Calculated properties

## GeS2 (space group P3121)
PBEsol results
CBM effective mass: 0.52 m₀